Simulation summary

At the RPBE//rev-vdW-DF2 level, the reaction Ru(CH3C(CH2)CHC(CH2)CH2)(EtCp)* → Ru(EtCp)* + CH3C(CH2)CHC(CH2)CH2* on Ru(10-15) (remark: this method puts whole depositions too far uphill) shows a reaction energy with each species adsorbed separately of -1.38 eV.
At the rev-vdW-DF2//r²SCAN+rVV10 level, the reaction [C5H7O2]* + TiCl4 → Cl* + [C5H7O2]TiCl3* at a full inhibitor layer of acetylacetone (enol) (bound by Hacac → C5H7O2* + ½ H2; 3.4 per nm²), less one molecule per cell, on TiN(100) (clean surface) (A = 1.78 nm² per cell) (remark: not checked against measurements) shows a final-state energy with products adsorbed, relative to reactants at infinite separation of -0.96 eV.
According to HSE06-D3(BJ)//r²SCAN+rVV10, the reaction Mo(CO)5* + H2 → Mo(CO)4(H2)* + CO on amorphous SiO₂ with 4.1 OH groups per square nanometer and the Mo(CO)₅ adsorbate left when Mo(CO)₆ reacts and CO leaves (A = 1.45 nm² per cell) (remark: not checked against measurements; one patch of a glass that a learned potential made; the slab has a lower form) has a final-state energy with products adsorbed, relative to reactants at infinite separation of 0.71 eV, a ΔE, separated reactants → separated products of 0.86 eV and a gaseous product desorption energy of 0.15 eV.
According to rev-vdW-DF2 on r²SCAN+rVV10 geometries, the reaction P-O + H2 → P-H + H-O of one molecule with one P-O bond in phosphosilicate glass with one P to eight Si (modelled as Si32P4O74) (lowest found in a search over such bonds) (remark: the same calculation in r2SCAN+rVV10 missed its lab check on reaction energies; the glass is a bond-switching model) has a ΔrE relative to the infinitely separated molecule and glass, negative if exoergic of -0.09 eV.
At the rev-vdW-DF2 level, SiCl₃F* → SiCl₃* + F* on the Si-terminated tetragonal WSi₂(112) surface (remark: not checked against measurements) shows a reaction energy with each species adsorbed separately of -1.28 eV.
According to r²SCAN+rVV10//rev-vdW-DF2, dissociation of H from adsorbed SiH₂OC(CH₃)(CHC(CH₃)(O)), leaving SiHOC(CH₃)(CHC(CH₃)(O))* with H* also adsorbed, on the Ni/Si-terminated (111) facet of NiSi (remark: not checked against measurements) has a reaction energy with each species adsorbed separately of -0.32 eV.
At the r²SCAN+rVV10//rev-vdW-DF2 level, surface decomposition of CHOH* to HCO* + H* on the Al termination of θ-CuAl₂(001) (remark: not checked against measurements) shows a reaction energy with each species adsorbed separately of -0.23 eV.
According to HSE06-D3(BJ)//r²SCAN+rVV10, the etch step ClF3(g) → ClF (on 1 N) + 2 F (each on 1 Al) (ClF3 breaking its Cl-F bond) on bare AlN(10-10) (0.93 nm² cell) (remark: not checked against measurements) has an E_rxn (product minus isolated reactants) of -6.54 eV.
According to r²SCAN+rVV10//rev-vdW-DF2, CHCHCHCHC(a) → CHCHC(a) + C₂H₂(a) on the molybdenum (321) surface (remark: not checked against measurements) has a reaction energy with each species adsorbed separately of -0.65 eV.
At the HSE06-D3(BJ)//r²SCAN+rVV10 level, the reaction Si-H* + AcOH → Si-OAc* + H2 (AcOH = acetic acid) on 2×1-reconstructed Si(100) with both atoms of each dimer terminated by one H apiece (A = 1.18 nm² per cell) (remark: not checked against measurements) shows a final-state energy with products adsorbed, relative to reactants at infinite separation of -0.69 eV, a ΔE, separated reactants → separated products of -0.61 eV and a gaseous product desorption energy of 0.07 eV.
At the rev-vdW-DF2 level, the step Al(CH₃CH(CH₂)CH₃)L* → AlL* + CH₃CH(CH₂)CH₃* (L = N,N'-dimethylacetamidinate) on Al/Ir-terminated IrAl(110) (Me-amd: N,N'-dimethylacetamidinate) (remark: this method puts whole depositions too far uphill) shows a reaction energy with each species adsorbed separately of -0.11 eV.
At the RPBE//rev-vdW-DF2 level, hydrogen transfer from CHNH* to the Sc/Si-terminated ScSi(010) surface (c < a < b axis convention) to give HCN* and H* (remark: not checked against measurements) shows a reaction energy with each species adsorbed separately of -0.19 eV.
According to optB88-vdW//r²SCAN+rVV10, the reaction [C6H6N]* + AlMe2(OiPr) → Me* + [C6H6N]AlMe(OiPr) (AlMe2(OiPr) = isopropoxodimethylaluminium) at a full inhibitor layer of aniline (bound by aniline + OH* → C6H6N* + H2O; 4.5 per nm²) on amorphous Al₂O₃ with 7.2 OH/nm² (A = 1.11 nm² per cell) (remark: not checked against measurements; one patch of a glass that a learned potential made; the slab has a lower form) has a final-state energy with products adsorbed, relative to reactants at infinite separation of -0.36 eV and a ΔE, separated reactants → separated products of 0.69 eV.
According to rev-vdW-DF2//r²SCAN+rVV10, the etch step (*Si)2(*SiF)GeF + H(g) → (*Si)(*SiF)GeHF + *Si• (H• breaking the Ge-Si back bond, from the Ge side) on Si0.5Ge0.5(100)-(2×1), with one F on each dimer atom (at a site where one Ge atom starts bonded to F at 1.74, Si at 2.40, Si at 2.41, Si at 2.46 Å, 1.22 nm² cell) (remark: not checked against measurements; one random arrangement of the alloy; other bonds change too) has an energy change from the separated reactants to the product of -1.56 eV.
According to RPBE//rev-vdW-DF2, bond scission in Mo(NH₃)F* to give MoF* and NH₃* on a β-Mo₂N(001) slab terminated by Mo and N atoms (remark: this method puts whole depositions too far uphill; the program warned about an electronic state) has a reaction energy with each species adsorbed separately of -0.42 eV.
According to PBE0-D3(BJ) on r²SCAN+rVV10 geometries, the reaction In-O + H2O → In-OH + H-O of one molecule with one In-O bond in amorphous In2O3 (at one 2.15 Å bond picked as typical, with the attacked In bonded to 5 O, and the leaving O to 4 In at angles of 96°, 102° and 110° to the bond) (remark: the same calculation in r2SCAN+rVV10 missed its lab check on reaction energies; a learned potential made the glass; other bonds change too; the search is unsure in glasses with a metal; the molecule falls apart with no barrier; the attacked bond doesn't fully break; counted from a lower form of the glass) has a ΔrE relative to the infinitely separated molecule and glass, negative if exoergic of 0.38 eV.
At the r²SCAN+rVV10 level, the reaction Cl* + H* → HCl(g) (recombinative desorption) at neighbouring atoms of two dimers in one row (Ge-Cl and Ge-H) on otherwise H-capped Ge(001)-(2×1) slab in which one Sn replaces the other atom of the first atom's dimer (A = 2.56 nm² per surface cell) (remark: not checked against measurements) shows an overall reaction energy, products separated of 2.29 eV.
According to optB88-vdW//r²SCAN+rVV10, the reaction SiMe3(NMe2) → SiMe3* + NMe2* (SiMe3(NMe2) = (dimethylamino)trimethylsilane) on model of the native oxide film on cobalt, wurtzite CoO(0001) with bridging OH at a surface density of 5.7 nm⁻² (A = 1.40 nm² per cell) (remark: not checked against measurements; this method nearly closes the oxide's gap) has a final-state energy with products adsorbed, relative to reactants at infinite separation of -1.07 eV.
At the optB88-vdW//r²SCAN+rVV10 level, the reaction H2 → H* + H* on Co(0001) surface with a full monolayer of hydrogen adsorbed at fcc sites (A = 0.84 nm² per cell) (remark: not checked against measurements) shows a final-state energy with products adsorbed, relative to reactants at infinite separation of 1.37 eV.
According to RPBE//r²SCAN+rVV10, the reaction H* + H* → H2(g) (recombinative desorption) at two top atoms that surface each other across a trough (Ga-H and As-H) on otherwise unpassivated GaAs(110) surface (A = 1.35 nm² per surface cell) (remark: not checked against measurements) has an overall reaction energy, products separated of -0.50 eV, a ΔE(ads. products), pre-desorption reaction energy of -0.44 eV and a ΔE_des of the gaseous product of -0.06 eV.
According to optB88-vdW//rev-vdW-DF2, the reaction SiH3N(CH3)2* → N(CH3)2* + SiH3* on Si-terminated PtSi(011) (axes b < a < c) (remark: not checked against measurements) has a reaction energy with each species adsorbed separately of -0.66 eV.
According to rev-vdW-DF2, the reaction Hacac* → acac* + H* on Al/Sc-terminated Al3Sc(111) (Hacac: acetylacetone (enol), acac: acetylacetonate) (remark: not checked against measurements) has a reaction energy with each species adsorbed separately of -1.18 eV.
At the rev-vdW-DF2 level, the reaction Ir(MeCp)(chd)* + O* → Ir(MeCp)* + cyclo[CH(O)CHCH2CH2CHCH]* on Ir(111) (chd: 1,3-cyclohexadiene) (remark: this method puts whole depositions too far uphill) shows a reaction energy with each species adsorbed separately of -2.58 eV.
At the rev-vdW-DF2//r²SCAN+rVV10 level, the reaction Mo(MeCp)(CO)2(NO) → Mo(MeCp)(CO)(NO)* + CO* (Mo(MeCp)(CO)2(NO) = dicarbonyl(methylcyclopentadienyl)(nitrosyl)molybdenum) at a full inhibitor layer of (dimethylamino)trimethylsilane (bound by SiMe3(NMe2) → SiC5H14N* + ½ H2; 2.0 per nm²) on clean (110) facet of W (A = 1.48 nm² per cell) (remark: not checked against measurements; other bonds change too; the inhibitors move aside, over an unknown barrier) shows a final-state energy with products adsorbed, relative to reactants at infinite separation of -7.01 eV.